[r2SCAN] Mg6CuSb (space group Amm2), neutral Cu vacancy, 32-atom cell: mean radial shift ⟨Δr⟩ of the defect's first neighbours (negative if inward) = 0.011 Å, largest displacement of a host atom = 0.124 Å